Relaxed structures from a DFT study of Bi on Ge's site at the 90° Shockley partial in Ge (Fd-3m)

They can include metastable forms and reference structures, such as a clean host or a free molecule. Learned potentials proposed many of the starting structures, and made any amorphous part.

The defect in the dipole's cell (BiGe575, charge +1), relaxed in r2SCAN:
576
Lattice="19.6782 -19.7375 0.0104 21.9969 19.7375 -0.0297 0 0 16.0607" pbc="T T T"
Ge 20.508 -16.855 0.015
Ge 22.789 -16.018 0.013
Ge 15.74 -13.557 0.013
Ge 22.695 -13.561 0.009
Ge 18.059 -12.732 0.014
Ge 24.973 -12.699 0.006
Ge 11.01 -10.291 0.017
Ge 18.023 -10.266 0.01
Ge 24.941 -10.259 0.003
Ge 20.345 -9.449 0.008
Ge 20.373 -6.987 0.008
Ge 27.249 -7.013 -0.006
Ge 15.732 -6.158 0.002
Ge 22.697 -6.165 0.004
Ge 29.556 -6.23 0.015
Ge 8.613 -6.143 0.009
Ge 29.547 -3.791 0.021
Ge 15.832 -3.688 0.003
Ge 22.799 -3.703 0.005
Ge 3.832 -2.876 0.02
Ge 18.204 -2.878 0.002
Ge 25.131 -2.88 -0.006
Ge 18.518 -0.426 0.01
Ge 1.136 0.417 0.03
Ge 20.852 0.419 -0.01
Ge 35.53 2.835 0.005
Ge 7.674 2.917 -0.005
Ge 21.15 2.871 0.002
Ge 14.357 3.019 0.016
Ge 30.613 3.585 0.033
Ge 23.496 3.703 0.001
Ge 37.837 3.714 -0.005
Ge 16.66 3.765 0.003
Ge 30.654 6.094 0.012
Ge 16.721 6.2 0.005
Ge 23.609 6.165 -0.001
Ge 33.003 6.94 -0.009
Ge 19.026 7.006 -0.002
Ge 25.95 6.976 0.002
Ge 25.983 9.445 -0.002
Ge 12.159 9.455 -0.016
Ge 19.049 9.453 0
Ge 14.459 10.249 0.02
Ge 21.351 10.281 -0.008
Ge 28.315 10.263 0.009
Ge 21.318 12.738 -0.011
Ge 28.291 12.741 -0.005
Ge 16.724 13.499 -0.02
Ge 23.621 13.565 -0.012
Ge 23.527 16.025 -0.014
Ge 18.903 16.835 -0.021
Ge 31.885 -3.183 0.117
Ge 3.5 -0.413 0.081
Ge 7.952 0.45 0.071
Ge 14.435 12.682 0.052
Ge 13.924 0.642 0.274
Bi 32.444 -0.588 0.655
Ge 11.605 0.649 1.304
Ge 34.978 -0.634 1.797
Ge 11.043 3.001 1.841
Ge 12.198 -6.081 1.943
Ge 12.233 -3.576 1.875
Ge 24.333 0.407 1.94
Ge 8.717 7.065 1.937
Ge 17.053 -16.848 2.023
Ge 19.347 -16.011 2.024
Ge 19.238 -13.554 2.019
Ge 26.125 -13.528 1.998
Ge 14.511 -12.789 2.021
Ge 21.541 -12.731 2.015
Ge 14.504 -10.292 2.011
Ge 21.502 -10.274 2.012
Ge 28.376 -10.251 1.982
Ge 16.843 -9.461 2.02
Ge 30.691 -9.5 2.002
Ge 9.84 -9.434 2.026
Ge 23.805 -9.441 2.012
Ge 30.682 -7.081 2.011
Ge 16.874 -6.981 2.022
Ge 23.828 -6.99 2.012
Ge 9.845 -6.924 2.012
Ge 19.219 -6.17 2.017
Ge 26.138 -6.174 2.004
Ge 5.036 -3.687 2.033
Ge 19.323 -3.702 2.021
Ge 26.221 -3.719 2.008
Ge 35.242 -3.048 2.011
Ge 21.672 -2.876 2.01
Ge 7.357 -2.826 2.043
Ge 14.677 -2.815 1.987
Ge 28.747 -0.452 1.979
Ge 21.96 -0.421 1.991
Ge 17.489 0.424 2.038
Ge 39.378 0.425 1.983
Ge 4.267 2.887 2.014
Ge 17.717 2.881 2.015
Ge 24.653 2.86 1.996
Ge 34.188 3.539 2.011
Ge 27.048 3.647 1.993
Ge 20.038 3.706 2.011
Ge 6.511 3.768 1.98
Ge 13.272 3.897 1.997
Ge 27.127 6.13 1.998
Ge 34.164 6.063 1.997
Ge 20.145 6.163 2.006
Ge 13.299 6.302 2.01
Ge 29.489 6.926 2.037
Ge 15.609 7.032 2.013
Ge 22.465 6.996 2.005
Ge 29.508 9.431 2.013
Ge 15.613 9.459 2.023
Ge 22.5 9.457 2.003
Ge 17.905 10.277 2.007
Ge 24.821 10.281 2.002
Ge 17.869 12.721 2.005
Ge 24.797 12.748 1.999
Ge 20.155 13.554 1.998
Ge 27.116 13.582 2.002
Ge 20.057 16.005 1.989
Ge 22.334 16.848 1.99
Ge 22.025 19.31 2
Ge 32.977 -6.299 2.107
Ge 28.536 -2.92 2.051
Ge 15.176 -0.384 2.084
Ge 4.673 0.436 2.087
Ge 31.705 2.828 2.138
Ge 32.965 -3.872 2.174
Ge 7.087 -0.355 2.196
Ge 30.949 0.486 2.604
Ge 11.741 -0.357 3.607
Ge 11.131 -2.764 3.91
Ge 38.217 -0.439 3.949
Ge 35.823 0.384 3.897
Ge 9.888 3.853 3.861
Ge 9.873 6.276 3.921
Ge 20.518 -16.849 4.031
Ge 22.796 -16.008 4.031
Ge 15.735 -13.574 4.023
Ge 22.693 -13.558 4.023
Ge 18.055 -12.745 4.024
Ge 24.98 -12.729 4.016
Ge 11.008 -10.295 4.03
Ge 18.023 -10.279 4.022
Ge 24.938 -10.286 4.015
Ge 20.344 -9.459 4.02
Ge 27.231 -9.469 3.997
Ge 13.337 -9.424 4.01
Ge 20.373 -6.998 4.019
Ge 27.229 -7.042 4.01
Ge 13.351 -6.92 3.986
Ge 29.54 -6.312 4.013
Ge 22.692 -6.169 4.018
Ge 8.683 -6.054 4.031
Ge 15.713 -6.129 4.027
Ge 29.561 -3.906 4.032
Ge 22.79 -3.713 4.015
Ge 15.786 -3.648 4.034
Ge 8.671 -3.533 4.023
Ge 3.803 -2.886 4.03
Ge 18.18 -2.863 4.029
Ge 25.11 -2.889 4.013
Ge 3.481 -0.422 4.035
Ge 25.318 -0.431 3.997
Ge 1.155 0.426 4.01
Ge 20.866 0.417 4.033
Ge 27.626 0.385 3.967
Ge 28.153 2.818 4.044
Ge 35.504 2.846 3.996
Ge 14.293 2.908 3.981
Ge 21.161 2.871 4.014
Ge 7.623 3.016 4.014
Ge 16.605 3.71 4.017
Ge 23.509 3.701 4.004
Ge 37.827 3.697 3.994
Ge 16.699 6.163 4.019
Ge 23.62 6.168 4.006
Ge 33.001 6.933 4.017
Ge 19.008 6.982 4.012
Ge 25.964 6.983 4.002
Ge 12.161 7.068 4.014
Ge 19.038 9.434 4.01
Ge 12.153 9.486 4.021
Ge 26.002 9.463 4.003
Ge 14.468 10.234 4.041
Ge 21.34 10.27 4.01
Ge 28.34 10.298 4.012
Ge 21.308 12.727 4.007
Ge 28.339 12.795 4.004
Ge 16.725 13.51 4.028
Ge 23.61 13.554 4.004
Ge 23.506 16.011 3.998
Ge 18.91 16.843 3.999
Ge 36.346 -3.787 4.053
Ge 18.495 -0.41 4.085
Ge 14.034 0.446 4.063
Ge 30.639 6.113 4.091
Ge 14.456 12.654 4.081
Ge 31.784 -2.995 4.182
Ge 30.594 3.614 4.176
Ge 8.053 0.628 4.299
Ge 31.204 -0.659 4.804
Ge 10.361 0.64 5.341
Ge 28.875 -0.654 5.778
Ge 10.922 2.981 5.87
Ge 17.028 -16.86 6.037
Ge 19.33 -16.025 6.038
Ge 19.227 -13.565 6.036
Ge 26.124 -13.511 6.038
Ge 14.558 -12.735 6.03
Ge 21.532 -12.742 6.033
Ge 14.528 -10.258 6.015
Ge 21.491 -10.286 6.031
Ge 28.384 -10.26 6
Ge 23.795 -9.461 6.022
Ge 30.684 -9.465 6.036
Ge 9.837 -9.439 6.039
Ge 16.862 -9.445 6.027
Ge 16.889 -6.976 6.023
Ge 23.81 -7.014 6.025
Ge 30.678 -7.045 6.044
Ge 9.844 -6.934 6.035
Ge 19.23 -6.167 6.025
Ge 26.115 -6.211 6.018
Ge 12.193 -6.089 6.01
Ge 26.166 -3.777 6.024
Ge 5.019 -3.709 6.026
Ge 19.335 -3.706 6.024
Ge 12.221 -3.586 5.985
Ge 28.468 -3.036 6.014
Ge 21.68 -2.875 6.024
Ge 35.173 -2.926 6.027
Ge 7.32 -2.822 6.019
Ge 34.896 -0.458 5.971
Ge 21.966 -0.422 6.038
Ge 24.294 0.426 6.022
Ge 39.374 0.415 5.954
Ge 4.274 2.9 6.027
Ge 17.704 2.872 6.027
Ge 24.625 2.877 6.025
Ge 13.233 3.741 5.997
Ge 20.035 3.698 6.019
Ge 26.996 3.693 6.027
Ge 34.321 3.677 6.036
Ge 6.523 3.793 6.042
Ge 13.268 6.186 6.005
Ge 20.143 6.159 6.019
Ge 27.106 6.163 6.024
Ge 34.234 6.152 6.02
Ge 8.733 7.045 5.955
Ge 15.575 6.984 6.028
Ge 22.466 6.984 6.015
Ge 15.597 9.423 6.044
Ge 22.5 9.446 6.015
Ge 29.495 9.465 6.033
Ge 17.898 10.241 6.02
Ge 24.821 10.267 6.013
Ge 17.876 12.683 6.019
Ge 24.791 12.734 6.008
Ge 20.153 13.553 6.013
Ge 27.108 13.564 6.01
Ge 20.066 16.011 6.011
Ge 22.347 16.852 6.008
Ge 22.056 19.319 5.986
Ge 32.976 -6.269 6.083
Ge 32.954 -3.845 6.132
Ge 14.632 -2.814 6.068
Ge 6.808 -0.384 6.128
Ge 4.506 0.433 6.066
Ge 17.317 0.429 6.096
Ge 31.996 2.816 6.145
Ge 29.456 6.981 6.062
Ge 14.892 -0.346 6.203
Ge 32.624 0.404 6.454
Ge 10.23 -0.389 7.619
Ge 10.853 -2.801 7.916
Ge 27.909 0.35 7.86
Ge 36.046 0.381 7.937
Ge 9.891 3.841 7.91
Ge 20.513 -16.854 8.046
Ge 22.793 -16.015 8.044
Ge 15.739 -13.561 8.044
Ge 22.698 -13.558 8.04
Ge 18.057 -12.734 8.044
Ge 24.976 -12.693 8.037
Ge 11.008 -10.29 8.048
Ge 18.022 -10.267 8.04
Ge 24.947 -10.252 8.033
Ge 13.346 -9.451 8.025
Ge 20.344 -9.45 8.038
Ge 27.249 -9.436 8.007
Ge 13.377 -6.963 8.001
Ge 20.371 -6.988 8.039
Ge 27.266 -6.996 8.024
Ge 15.731 -6.158 8.033
Ge 22.695 -6.166 8.034
Ge 29.574 -6.197 8.046
Ge 8.613 -6.141 8.04
Ge 36.329 -3.8 8.008
Ge 8.53 -3.665 8.028
Ge 15.831 -3.689 8.033
Ge 22.794 -3.704 8.036
Ge 18.202 -2.879 8.033
Ge 25.123 -2.88 8.027
Ge 18.514 -0.426 8.042
Ge 25.493 -0.434 7.962
Ge 38.351 -0.437 7.986
Ge 20.846 0.419 8.025
Ge 28.199 2.816 7.988
Ge 35.533 2.821 8.039
Ge 7.675 2.918 8.025
Ge 21.147 2.871 8.033
Ge 14.358 3.018 8.046
Ge 23.493 3.705 8.033
Ge 37.835 3.71 8.028
Ge 16.661 3.762 8.033
Ge 30.648 6.098 8.045
Ge 16.723 6.197 8.034
Ge 23.606 6.166 8.03
Ge 9.866 6.262 7.964
Ge 32.998 6.942 8.022
Ge 12.165 7.034 8.007
Ge 19.027 7.004 8.029
Ge 25.947 6.979 8.033
Ge 25.981 9.448 8.028
Ge 12.16 9.454 8.014
Ge 19.05 9.451 8.031
Ge 14.459 10.25 8.048
Ge 21.353 10.28 8.023
Ge 28.312 10.271 8.041
Ge 21.32 12.737 8.02
Ge 28.289 12.746 8.026
Ge 16.723 13.503 8.012
Ge 23.623 13.564 8.018
Ge 23.53 16.024 8.017
Ge 18.9 16.833 8.013
Ge 29.608 -3.751 8.056
Ge 3.834 -2.876 8.05
Ge 3.506 -0.413 8.112
Ge 1.145 0.418 8.062
Ge 7.953 0.45 8.101
Ge 30.613 3.594 8.069
Ge 14.435 12.682 8.079
Ge 31.919 -2.983 8.172
Ge 13.924 0.641 8.305
Ge 32.489 -0.644 8.714
Ge 11.605 0.649 9.334
Ge 34.798 -0.634 9.762
Ge 12.233 -3.575 9.905
Ge 11.043 3.001 9.87
Ge 19.239 -13.554 10.048
Ge 26.125 -13.527 10.028
Ge 14.508 -12.791 10.049
Ge 21.541 -12.73 10.045
Ge 14.503 -10.295 10.041
Ge 21.503 -10.274 10.042
Ge 28.376 -10.252 10.011
Ge 30.69 -9.502 10.029
Ge 23.806 -9.44 10.042
Ge 30.682 -7.084 10.034
Ge 23.83 -6.989 10.04
Ge 9.845 -6.922 10.043
Ge 19.218 -6.17 10.048
Ge 26.139 -6.173 10.032
Ge 12.198 -6.08 9.974
Ge 26.226 -3.72 10.034
Ge 35.224 -3.023 10.035
Ge 21.668 -2.875 10.04
Ge 14.677 -2.815 10.018
Ge 28.779 -0.453 9.983
Ge 21.957 -0.42 10.024
Ge 24.328 0.409 9.974
Ge 39.388 0.423 10.008
Ge 4.269 2.887 10.045
Ge 17.717 2.88 10.046
Ge 24.651 2.862 10.027
Ge 34.175 3.534 10.029
Ge 20.038 3.706 10.043
Ge 27.044 3.651 10.02
Ge 6.512 3.769 10.01
Ge 13.272 3.896 10.027
Ge 27.125 6.133 10.028
Ge 34.162 6.058 10.023
Ge 20.145 6.162 10.038
Ge 13.3 6.301 10.039
Ge 15.61 7.029 10.041
Ge 22.464 6.995 10.036
Ge 8.717 7.065 9.966
Ge 29.506 9.437 10.043
Ge 15.615 9.454 10.048
Ge 22.5 9.457 10.035
Ge 17.906 10.276 10.036
Ge 24.821 10.282 10.033
Ge 17.87 12.72 10.033
Ge 24.797 12.748 10.031
Ge 20.156 13.552 10.028
Ge 27.117 13.583 10.034
Ge 20.059 16.002 10.018
Ge 22.336 16.846 10.02
Ge 22.032 19.309 10.028
Ge 17.057 -16.851 10.051
Ge 19.349 -16.011 10.054
Ge 16.842 -9.462 10.05
Ge 9.839 -9.431 10.056
Ge 16.874 -6.982 10.053
Ge 32.97 -6.293 10.123
Ge 5.037 -3.687 10.065
Ge 19.321 -3.703 10.052
Ge 28.537 -2.916 10.067
Ge 7.359 -2.826 10.074
Ge 15.175 -0.384 10.116
Ge 4.678 0.436 10.118
Ge 17.488 0.424 10.071
Ge 31.709 2.769 10.137
Ge 29.485 6.935 10.063
Ge 32.962 -3.871 10.169
Ge 7.09 -0.355 10.227
Ge 31.071 0.363 10.4
Ge 11.74 -0.357 11.638
Ge 35.803 0.362 11.838
Ge 11.131 -2.764 11.941
Ge 9.888 3.852 11.891
Ge 24.979 -12.729 12.046
Ge 24.937 -10.287 12.045
Ge 20.344 -9.459 12.049
Ge 27.229 -9.471 12.026
Ge 13.337 -9.424 12.039
Ge 20.374 -6.998 12.049
Ge 27.228 -7.045 12.037
Ge 13.352 -6.92 12.016
Ge 29.538 -6.319 12.036
Ge 22.693 -6.168 12.046
Ge 29.561 -3.915 12.046
Ge 22.793 -3.711 12.042
Ge 25.114 -2.886 12.036
Ge 25.343 -0.429 12.018
Ge 38.206 -0.441 11.955
Ge 1.16 0.426 12.038
Ge 27.659 0.384 11.973
Ge 35.5 2.831 12.005
Ge 14.293 2.908 12.012
Ge 21.162 2.871 12.046
Ge 7.623 3.016 12.044
Ge 16.605 3.711 12.049
Ge 23.51 3.701 12.035
Ge 37.821 3.692 12.017
Ge 16.698 6.164 12.049
Ge 23.62 6.168 12.038
Ge 9.873 6.275 11.95
Ge 33.001 6.933 12.04
Ge 19.008 6.982 12.043
Ge 25.964 6.983 12.033
Ge 12.16 7.067 12.043
Ge 19.038 9.433 12.04
Ge 12.153 9.484 12.048
Ge 26.002 9.463 12.035
Ge 21.34 10.269 12.042
Ge 28.34 10.298 12.044
Ge 21.309 12.726 12.037
Ge 28.339 12.794 12.036
Ge 23.61 13.553 12.035
Ge 23.508 16.01 12.028
Ge 18.909 16.843 12.024
Ge 20.519 -16.85 12.061
Ge 22.797 -16.009 12.062
Ge 15.733 -13.577 12.05
Ge 22.692 -13.559 12.053
Ge 18.054 -12.747 12.053
Ge 11.008 -10.296 12.058
Ge 18.023 -10.28 12.051
Ge 8.683 -6.054 12.062
Ge 15.714 -6.129 12.058
Ge 36.341 -3.778 12.064
Ge 15.787 -3.647 12.065
Ge 8.672 -3.533 12.054
Ge 3.803 -2.886 12.061
Ge 18.18 -2.863 12.061
Ge 3.484 -0.423 12.066
Ge 18.497 -0.41 12.118
Ge 14.033 0.446 12.095
Ge 20.868 0.417 12.067
Ge 28.155 2.818 12.066
Ge 30.641 6.103 12.103
Ge 14.469 10.229 12.063
Ge 14.457 12.648 12.088
Ge 16.722 13.516 12.051
Ge 31.793 -3.024 12.179
Ge 30.591 3.605 12.153
Ge 8.052 0.628 12.331
Ge 31.209 -0.675 12.671
Ge 10.361 0.64 13.373
Ge 28.918 -0.649 13.78
Ge 10.922 2.981 13.9
Ge 14.531 -10.254 14.044
Ge 28.382 -10.265 14.029
Ge 26.117 -6.21 14.045
Ge 12.193 -6.089 14.04
Ge 26.17 -3.772 14.046
Ge 12.221 -3.587 14.016
Ge 28.474 -3.029 14.023
Ge 34.945 -0.458 13.957
Ge 24.314 0.424 14.046
Ge 39.371 0.416 13.961
Ge 13.232 3.742 14.028
Ge 34.333 3.689 14.049
Ge 13.267 6.186 14.036
Ge 34.24 6.162 14.044
Ge 8.732 7.042 13.985
Ge 22.467 6.984 14.047
Ge 22.499 9.446 14.046
Ge 17.897 10.243 14.048
Ge 24.821 10.266 14.045
Ge 17.874 12.685 14.042
Ge 24.791 12.733 14.04
Ge 20.152 13.554 14.042
Ge 27.108 13.562 14.042
Ge 20.065 16.011 14.036
Ge 22.345 16.851 14.036
Ge 22.053 19.319 14.009
Ge 17.025 -16.86 14.06
Ge 19.328 -16.025 14.066
Ge 19.227 -13.565 14.065
Ge 26.123 -13.513 14.068
Ge 14.563 -12.73 14.057
Ge 21.531 -12.742 14.063
Ge 21.491 -10.285 14.06
Ge 23.795 -9.46 14.052
Ge 30.682 -9.472 14.064
Ge 9.838 -9.441 14.068
Ge 16.864 -9.442 14.056
Ge 30.674 -7.052 14.068
Ge 16.891 -6.974 14.053
Ge 23.811 -7.012 14.054
Ge 9.845 -6.936 14.065
Ge 32.982 -6.302 14.1
Ge 19.233 -6.166 14.055
Ge 32.964 -3.884 14.118
Ge 5.018 -3.71 14.058
Ge 19.339 -3.705 14.055
Ge 21.686 -2.874 14.053
Ge 35.172 -2.934 14.051
Ge 7.319 -2.822 14.05
Ge 14.632 -2.814 14.098
Ge 21.98 -0.422 14.066
Ge 4.505 0.433 14.098
Ge 17.318 0.429 14.127
Ge 4.273 2.899 14.058
Ge 17.704 2.873 14.059
Ge 24.63 2.876 14.054
Ge 31.99 2.875 14.129
Ge 20.035 3.698 14.051
Ge 27.002 3.691 14.051
Ge 6.522 3.791 14.072
Ge 20.143 6.16 14.05
Ge 27.109 6.16 14.053
Ge 15.574 6.987 14.058
Ge 29.463 6.968 14.083
Ge 15.596 9.426 14.072
Ge 29.498 9.456 14.061
Ge 6.806 -0.384 14.159
Ge 14.892 -0.346 14.234
Ge 32.67 0.479 14.192
Ge 10.23 -0.389 15.651
Ge 10.852 -2.802 15.947
Ge 27.941 0.349 15.882
Ge 36.068 0.401 15.944
Ge 9.89 3.841 15.941
Ge 27.242 -9.449 16.038
Ge 13.378 -6.963 16.032
Ge 36.334 -3.804 16.031
Ge 25.512 -0.436 15.991
Ge 38.367 -0.433 16.004
Ge 28.2 2.815 16.017
Ge 9.865 6.262 15.995
Ge 12.164 7.034 16.038
Ge 13.347 -9.451 16.055
Ge 8.529 -3.667 16.059
